First-principles data

According to r2SCAN+D3(BJ), ordered WS0.5Se1.5 [C2/m] (+2% (100) biaxial strain) has a calculated energy band gap of 0.86 eV.